Calculated properties

* Al4In4Se3S5 (space group Pm): rev-vdW-DF2 reciprocal of the direction-averaged inverse hole effective mass 0.795 m₀, mixing energy relative to InAlS2 and InAlSe2 in the Pnma structure 12.31 meV per atom
* Cd2MnSbO6 (space group C2/m), In substituting for Cd, 1 in 8: HSE06 hybrid DFT (remark: not the ground state) theoretical largest gap near E_F 1.609 eV, theoretical electronic gap between occupied and empty levels 0.000 eV, total spin magnetic moment of the cell 17 μ_B, maximum local spin moment 4.103 μ_B
* Mo-Ru-Ni compound MoRu2Ni2 (space group I4mm), W at the Mo position (W_Mo), 1/5 substitution: r2SCAN meta-GGA N(E) within ~0.4 eV of E_F 1.189 states/eV per atom
* Ge3Si2C (space group I-4m2): DFT (PBEsol) Debye temperature from elastic wave velocities 478.8 K
* Ti-Cu compound TiCu5 (space group F-43m): HSE06 hybrid DFT theoretical electronic band gap 0.00 eV
* barium copper bismuth selenide BaCuBiSe3 (space group P21/m), (010) face, 6.2 Å thick film: HSE06 hybrid DFT theoretical electronic band gap 1.52 eV
* Zr-Ni-Au-Al compound ZrNiAuAl (space group P-3m1): DFT-LDA N(E) within ~0.2 eV of E_F 0.499 states/eV per atom
* LaRhNiSi2 (space group I-4m2), (100) surface, 6.1 Å film: DFT (PBEsol) work function Φ 3.84 eV
* Zr4SiC2 (space group Cmcm): r2SCAN meta-GGA enthalpy of formation -0.93 eV/atom
* InGeS3 (space group P-31m), 2D slab, 4-layer: MS0 theoretical electronic band gap 1.91 eV
* NiV2Se4, (010) film, about 8 Å thick: HSE06 hybrid DFT theoretical electronic band gap 0.00 eV
* Mn-Fe-Co compound MnFe3Co2 (space group Cmmm): r²SCAN+rVV10 (remark: doubtful: it includes the strain energy of another functional's geometry) enthalpy of formation -0.12 eV/atom
* Ga2In5AsSb6 (space group Cm), neutral Ga vacancy (V_Ga) (next to 4 Sb), calculated in a cell of 42 atoms: r2SCAN meta-GGA average outward relaxation of the first-neighbor shell around the defect -0.172 Å, max. displacement of host atoms 0.366 Å
* SnGeSi2O8 (space group P2), Fe at the Sn position (Fe_Sn), 1/4 substitution: SCAN+rVV10 (remark: doubtful) theoretical largest gap near E_F 1.180 eV
* CePt2 (space group Fd-3m), Co substituting for Pt, 1 in 16: DFT (PBEsol) ΔE_sub 0.96 eV
* SrSeO4 (space group Cmcm), (001) surface, 11.3 Å film: HSEsol theoretical electronic band gap 5.86 eV
* Co-Ni-Cu compound CoNiCu (space group P4/nmm), (100) face, 4.9 Å thick film: DFT (PBEsol) mean nearest-neighbour distance 2.381 Å, geometric slab thickness excluding atomic radii 3.604 Å, shortest interatomic contact 2.340 Å
* Rh-Ni compound RhNi4 (space group I4/m), (110) face, 11.9 Å thick film: DFT-LDA N(E) within ~0.2 eV of E_F 1.699 states/eV per atom, spin polarization ratio near the Fermi energy -44.77 %, maximum local spin moment 0.768 μ_B
* ZrRh (space group Cmcm): BLYP enthalpy of formation -0.90 eV/atom
* Hg2Zn3Se3Te2 (space group R3m), (11-20) surface, 8.5 Å film: HSE12 theoretical electronic band gap 2.13 eV
* RbO2F2 (space group C2/m): DFT-LDA N(E) within ~0.2 eV of E_F 0.854 states/eV per atom
* Pu-Co compound PuCo2 (space group Fd-3m), Ru at the Co position (Ru_Co), 25% Ru doping: DFT (PBEsol) (remark: doubtful) N(E) within ~0.4 eV of E_F 2.232 states/eV per atom, spin polarization ratio near the Fermi energy 68.66 %, total spin magnetic moment of the cell 6.786 μ_B, maximum local spin moment 4.498 μ_B
* PtIn2 (space group I4/mcm): r²SCAN+SOC theoretical electronic band gap 0.00 eV
* α-molybdenum diboride, Cr at the Mo position (Cr_Mo), 1/8 substitution: rMS-RPBEl N(E) within ~0.4 eV of E_F 0.494 states/eV per atom, spin polarization ratio near the Fermi energy 10.93 %, maximum local spin moment 2.490 μ_B